Formula  Space group  Case  Method  Remark  Result
SnWSe4  P2/m  -  rVV10  without LO-TO splitting  highest zone-center phonon frequency 205 cm-1
CdHfO3  R32  R3 order with 12% unlike pairs  MACE-MPA-0 (machine-learned potential)  -  energy relative to the R-3 order 136.3 meV/atom
In₂Ga₄PSb₅  #8  -  PET-OMat-S (machine-learned potential)  -  shear modulus (Hill average) 25.98 GPa; Young's modulus (Hill average) 65.14 GPa; Poisson's ratio (Hill average) 0.254; Vickers hardness (empirical estimate) 3.923 GPa; longitudinal speed of sound in a polycrystal 3.881 km/s; transverse speed of sound in a polycrystal 2.230 km/s
Sr₃Au₂Sn₃Pb  #1  Cm order with 67% unlike pairs  optB88-vdW  -  calculated band gap 0.00 eV